First-principles data

LAK + Boltzmann transport with a constant mean free path predicts that tetragonal Ba₃Rh₄Ge₁₆ in I4/mmm, no. 139 (r2SCAN structure) (remark: the same calculation in r2SCAN missed its lab check) has an apparent carrier concentration from the magnitude of the mean Hall coefficient at 295 K of 6.81 ×10²² cm⁻³ and a Hall mobility per nm of mean free path at 295 K of 0.427 cm² V⁻¹ s⁻¹.

r2SCAN+rVV10 gives P42/nmc tetragonal HfO₂:(Ta,N), Ta on 3.12% of cation sites, N on 1.56% of anion sites (stress-free, one quasi-random Hf31TaO63N cell) (remark: the tetragonal cell is distorted, and is tetragonal only on average) a Q_Bader(Ta), mean of 2.92 e, a Q_Bader(Hf), mean of 2.73 e, a Q_Bader(O), mean of -1.36 e and a Q_Bader(N), mean of -1.68 e.

r²SCAN predicts that Os substituting for Ru at the I2 intrinsic stacking fault on (0001) in hexagonal Ru in P6₃/mmc, no. 194 (remark: not checked against measurements) has a segregation energy at the site closest to the fault plane (negative = bound) of 0.020 eV and a ΔE_seg (most favorable site near the fault, negative = segregation favored) of -0.008 eV.

PBEsol ΔSCF on HSE06 geometries predicts that a Si atom (bonded to 1 H at 1.48 Å, 2 O at 1.64 to 1.65 Å and 1 Si at 2.45 Å; 0.9 Å into the amorphous SiO2 from the interface) in a stack of SiO2 on Si(001) (model 2) (remark: atoms' shifts narrowly missed their lab check; one small model of the interface; the frozen core made Si's shifts 12% too large in test molecules; includes this model's interface dipole) has a Si 2p XPS peak shift towards higher binding energy from the average position inside the elemental silicon of 2.13 eV, a Si 2p binding energy shift without final-state screening, measured from the average line inside the silicon of 1.00 eV and a Si 2p final-state shift vs. the mean BE inside the Si layer of 1.13 eV.

r2SCAN-D4//PBE0-D3(BJ) predicts that the gas-phase reaction GaMe2(OEt) → GaHMe2 + MeCHO (remark: not checked against measurements; the saddle lies below the separated products) has a ΔH‡_298K for a single step of 114.1 kJ mol⁻¹.

r2SCAN+rVV10 predicts that the reaction Si-C + HF → Si-F + H-C of one molecule with one Si-C bond in amorphous SiOCN network in which 11% of the atoms are hydrogen (simulation cell Si₄₀O₄₀N₁₈C₁₀H₁₄) (at one 1.88 Å bond picked as typical, with the attacked Si bonded to 2 O, 1 N and 1 C, and the leaving C to 2 H and 2 Si at angles of 106°, 106° and 129° to the bond, before the molecule comes) (remark: the glass is a bond-switching model) has a partial charge of the attacked silicon from Bader analysis of 3.11 e and a leaving C Bader charge of -1.49 e.

r2SCAN with a full core hole predicts that an O atom (of a hydroxyl; neighbours Zn at 2.10 Å (which has 4 O), In at 2.25 Å (6 O), In at 2.32 Å (6 O); H at 0.973 Å; 0.97 Å from the defect) at interstitial H (charge +1; as a hydroxyl; nearest metals Zn at 2.3 Å, Zn at 2.5 Å, In at 2.5 Å, In at 2.7 Å and In at 2.9 Å) in amorphous InGaZnO_x (In/Ga/Zn molar ratio 5/1/6) (remark: such values missed their lab check; a learned potential made the glass) has a defect-induced shift of the same atom's O K-edge onset of 1.87 eV and an O K-edge XAS centroid shift vs. the same atom in the defect-free structure of 0.90 eV.

r²SCAN predicts that an O atom (bonded to 2 In and 1 Zn; 3.77 Å from the defect) at an O vacancy (charge +2; the missing O was bonded to 3 In and 1 Ga; nearest metals Ga at 2.1 Å, In at 2.4 Å, In at 2.4 Å, In at 2.6 Å and In at 3.1 Å) in low-density a-InGaZnO₄ model with ρ = 5.53 g·cm⁻³ (remark: not checked against measurements; a learned potential made the glass; without the cell's charged background, about 0.2 eV higher per unit of positive charge; with the core hole its sign may differ) has an O 1s BE shift (initial state only) vs. mean O BE of the defect-free film of -0.47 eV and an initial-state oxygen 1s core-electron binding energy minus that of the same atom without the defect of 0.12 eV.

optB88-vdW//r2SCAN+rVV10 gives the reaction Mo(NtBu)2(NMe2)2 → Mo(NtBu)(NMe2)2* + NtBu* (Mo(NtBu)2(NMe2)2 = bis(tert-butylimido)bis(dimethylamido)molybdenum) at a full inhibitor layer of bis(dimethylamino)dimethylsilane (bound by SiMe2(NMe2)2 → SiC6H17N2* + ½ H2; 2.0 per nm²) on pristine Mo(110) (1.54 nm² cell) (remark: not checked against measurements; from a constrained structure, not a true saddle; its electronic state is in doubt) an apparent barrier (transition state vs. separated reactants) of 5.32 eV, an Ea from the adsorbed state of 6.34 eV and an increase in TS energy caused by the inhibitor, relative to the uninhibited surface, each at its best site of 9.54 eV.

transition-state theory on RPBE with r2SCAN+rVV10's prefactor predicts that an Ir adatom on Cu(110) (remark: the same calculation in r2SCAN+rVV10 missed its lab check on barriers; the adatom is metastable, as it's lower once it enters or rearranges the surface; the prefactor is assumed, and may be tenfold off) has an adatom-surface atom exchange rate per path at 25 °C of 1.7e+08 s⁻¹, an adatom-surface atom exchange rate per path at 100 °C of 1.1e+09 s⁻¹, an adatom-surface atom exchange rate per path at 250 °C of 9.8e+09 s⁻¹ and an adatom-surface atom exchange rate per path at 400 °C of 3.2e+10 s⁻¹.

PBEsol on r2SCAN+rVV10 geometries gives substitutional V on the Nb site at the 180° (11-20) domain wall of LiNbO₃ (R3c) (the Y wall, charge 0, defect at (0.5, 0.5, 0.5) of the non-polar parent's rhombohedral cell, one defect per 82 Å² of wall) (remark: not checked against measurements) a defect binding energy at the domain wall, where positive values favor binding of 0.005 eV and an absolute energy difference between the two domains of 0.000 eV.

rev-vdW-DF2//r2SCAN+rVV10 gives the reaction H* + Cl* → HCl(g) (recombinative desorption) at the two atoms of one dimer (Si-H and Ge-Cl) on otherwise clean silicon (001)-(2×1) surface (2.36 nm² cell) (remark: not checked against measurements) an energy change of reaction, final state = separated products of 2.02 eV.

PBE0-D3(BJ)//ωB97X-D3(BJ) predicts that the gas-phase dissociation SiMe2Cl2 → SiMe2Cl + Cl (remark: not checked against measurements) has a bond dissociation energy (BDE) at 0 K of 4.83 eV.

HSE06+rVV10 on r2SCAN+rVV10 geometries predicts that one Sn atom on substrate-free monolayer 1H-WSe₂ with one vacant W site (remark: the same calculation in r2SCAN+rVV10 missed its lab check) has a binding energy at the most stable site, relative to the free atom (positive = bound) of 5.59 eV, a transition-state energy relative to the isolated atom, for passage through the sheet of -3.20 eV, an energy of the most strongly bound site measured from the adatom state on the pristine sheet of -4.60 eV and an energy relative to an adatom on the pristine sheet at the transition state for passing through of -2.21 eV.

DFT-LDA predicts that Hf₀.₅Zr₀.₅O₂ in the antipolar Pbca structure with a cation-site Ce doping level of 25% (stress-free, one quasi-random Hf12Zr12Ce8O64 cell) has a minimum pseudocubic lattice parameter of 5.101 Å, an intermediate axis length of the pseudocubic unit cell of 5.126 Å and a largest pseudocubic lattice parameter of 5.250 Å.

HISS gives an N dangling bond (backed by two Si) near the interface of Si3N4 on the polar faces of Al0.25Ga0.75N (2.4 Å into the amorphous Si3N4 from interface 2, the N face, (000-1), of Al0.25Ga0.75N against Si3N4, total charge 0, reaction: N• + H2 → N-H + H) (remark: one path at one site in one model; the released atom ends up bonded, not free; not checked against measurements) an initial-state energy on the reaction path, measured from the bare neutral dangling bond and isolated H₂ of 0.31 eV, a TS energy referenced to the separated reactants, neutral dangling bond and gas-phase H₂ of 1.35 eV and an asymptotic reaction energy (separated reactants to separated products) of 0.23 eV.

optB88-vdW//rev-vdW-DF2 gives the surface reaction Al(CH₃)I₂* → Al(CH₃)I* + I* on the Al-terminated γ-TiAl(110) surface (remark: this method puts whole depositions too far uphill) a ΔE_rxn (species adsorbed separately) of 0.02 eV.

ωB97M-V/SMD//B3LYP-D4 with 12 explicit outer waters plus a DLPNO-CCSD(T) correction found without them predicts that the aqueous equilibrium [TiO(H3PO4)(H2O)4]²⁺ ⇌ [TiO(H2PO4)(H2O)4]⁺ + H⁺ (ligand, in any protonation state: phosphate) (remark: the same calculation in ωB97M-V/SMD missed its lab check; the method's mean absolute error on like measurements is 1.9 log units) has a pK_a at 25 °C of -0.3.

RPBE//rev-vdW-DF2 predicts that Al(CH3)2Cl adsorbed on Rh(211) (remark: the same calculation in rev-vdW-DF2 missed its lab check on binding energies; some starts fell apart, so it may be short-lived) has a harmonic Gibbs free energy of adsorption at 10 Pa and 200 °C of -0.07 eV, a harmonic Gibbs free energy of adsorption at 10 Pa and 300 °C of 0.19 eV and a harmonic Gibbs free energy of adsorption at 10 Pa and 400 °C of 0.45 eV.

r2SCAN+rVV10 predicts that the etch step (*O)2SiF2 + HF(g) → (*O)SiF3 + *OH (HF breaking the Si-O back bond) on amorphous SiO2 with 4.1 OH per nm² (at a site where one Si atom starts bonded to F at 1.58, F at 1.58, O at 1.59, O at 1.61 Å, 1.45 nm² cell) (remark: not checked against measurements; one patch of a glass that a learned potential made; one site of one small amorphous model; the surface is metastable, as it has a lower form) has an adsorption energy of the unreacted molecule (negative = exothermic) of -0.39 eV, a product energy with respect to the separated reactants of -0.34 eV and an E_rxn at the lowest-energy site found, separated reactants → product of -0.55 eV.

LAK + Landauer transport gives the fcc-Cu(111)/MnP-structured NiSi(010) heterointerface (listed from the bottom up, matched at 16:3 surface cells, strained by up to 2.4%, each crystal's close-packed rows turned from the last one's by 9°) (remark: the same calculation in r2SCAN missed its lab check on sharp joins of pure metals; an idealized interface) a Sharvin-corrected specific resistance of 0.808 fΩ m², a mean electron reflection probability for incidence from the lower Cu of 57.5 %, a mean R for electrons entering the interface from the upper NiSi of 19.1 % and a specific Landauer conductance (per unit area) of 0.4740 ×10¹⁵ S/m².

transition-state theory on r2SCAN+rVV10 gives the reaction MoOCl4* + H2 → MoHCl4(OH)* on amorphous Al2O3 with 7.2 OH per nm², carrying the product of MoCl5 → MoCl4* + Cl* (with one of the surface's O pulled off it and onto the Mo in the product's settled form, so that the unit has no bond to the surface) (1.11 nm² cell, gas at 10 Pa) (remark: not checked against measurements; one patch of a glass that a learned potential made; the precursor's own reaction is doubtful; the slab has a lower form; with estimated vibrations) a log₁₀ of the Arrhenius prefactor for the surface reaction starting from the adsorbed state, in s⁻¹, at 250 °C of 9.6 and a base-10 logarithm of the unimolecular rate constant from the adsorbed state in s⁻¹ at 250 °C of -8.0.

LAK gives half-Heusler LiInSn in F-43m, no. 216 (r2SCAN structure) (remark: its Fermi surface is small, so slight doping could change this greatly) a product of bulk resistivity and electron mean free path, ρ₀λ, for constant mean free path of 610 ×10⁻¹⁶ Ω m².

r2SCAN+rVV10 predicts that anatase TiO2 with 2 Ga for Ti and 2 interstitial Li in 8 formula units (lowest arrangement found, stress-free, space group P-1) (remark: not checked against measurements) has a calculated bandgap of 2.47 eV.

GGA-PBEsol gives Mg_In-V_In in c-In₂O₃ (in the lowest form on its migration path) (remark: the pair may not be bound; a rival form or path lies close; not checked against measurements) a lowest diagonal component of the elastic dipole tensor in its principal axes, for charge state -4 and a Fermi level at the valence band edge (positive if it swells the crystal) of 4.1 eV, a median eigenvalue of Pij for q = -4 and EF = Ev (positive = lattice expansion) of 5.1 eV and a largest principal value of the elastic dipole tensor in charge state -4 with the Fermi level at the VBM (positive for lattice expansion) of 10.2 eV.

ωB97M-V/SMD//B3LYP-D4 predicts that the aqueous oxidation of the Si-Si bond of Si(OH)-Si under the dimer of a nine-atom cage cut from Si(100) and capped with H (a cluster model of silicon) by HO2⁻ (3 further explicit waters, etchant at 1 mol/L, multistep oxidation) (remark: this method missed its lab check) has a ΔE_elec of the reactant complex vs. separated reactants of -76.0 kJ mol⁻¹, an electronic energy of transition state 1 (silicon–oxygen bond formation) referenced to the infinitely separated reactants of -54.4 kJ mol⁻¹, an electronic energy of INT (adduct) relative to infinitely separated reactants of -72.6 kJ mol⁻¹, an electronic energy of the second transition state relative to the separated reactants (Si-O forms, Si-Si breaks, O-O breaks and H transfer) of -51.5 kJ/mol and a ΔEel(separated reactants → product complex) of -584.8 kJ mol⁻¹.

r2SCAN+rVV10 gives the reaction Si-H* + SiMe3(NMe2) → Si-SiMe3* + HNMe2 (ligand exchange on a hydrogen-ended surface) on Si(111) saturated with one H on every outermost Si atom (1.15 nm² cell) a product-state bond length of the newly formed Si–Si bond of 2.39 Å.

B2GP-PLYP-D3(BJ)//ωB97X-D3(BJ) gives gaseous MoOBr2 (name: dibromooxomolybdenum) (remark: the singlet is spin-contaminated, so the true gap is probably about twice this) a singlet energy relative to the triplet (without ZPE) of 0.26 eV.

HSE predicts that STHs (O-O peroxide defect, q = +2) in a-In-Zn-O (In/Zn = 1/2) (on atoms within a few Å of an O site at the top of the valence band, originally bonded to Zn at 1.99 Å, In at 2.12 Å, In at 2.41 Å, Zn at 2.49 Å) (remark: a learned potential made the glass; not checked against measurements, and a related check on crystals missed; one site in one model) has a (0/2+) CTL below the CBM of 1.29 eV and a (0/2+) CTL above the VBM of 0.67 eV.

ωB97M-V//r2SCAN+rVV10 with a CCSD(T) cluster correction predicts that the reaction P(SiH3)3(g) + Cl* → P(SiH3)2* + SiH3Cl(g) (exchange with a surface group; the two bonds swap partners) at a surface Ge atom on chlorine-terminated Ge(001)-2×1 surface (2.56 nm² cell) (remark: not checked against measurements) has an activation barrier from the adsorbed state of 0.59 eV, an apparent activation energy (TS relative to the separated reactants) of 0.11 eV, a reverse barrier height with respect to the products in their adsorbed state of 0.97 eV and an effective energy barrier including the desorption step (largest climb from any state to any later state) of 0.59 eV.

rev-vdW-DF2 predicts that CH₂CCH₂* dissociation to CH₂CCH* + H* at the (111) surface of iridium (remark: this method missed its lab check) has a reaction barrier measured from the adsorbed reactant of 0.41 eV and a transition-state energy relative to the gas-phase reactant of -2.25 eV.

RPBE ΔSCF on r2SCAN+rVV10 geometries gives a C atom (bonded to 3 H and Al, and to Ti of the surface; one of 2 alike) of intact adsorbed AlMe2(OiPr) on pristine C54 TiSi₂(001) (coverage 0.64 per nm²) (remark: not checked against measurements; the thin slab distorts; the surface is metastable, as it has a lower form; a bond of the surface opens) a C 1s binding energy plus adsorbate-free surface work function, minus the 1s binding energy of C bonded to 3 H and Al in gaseous dimethylaluminium isopropoxide of -1.80 eV.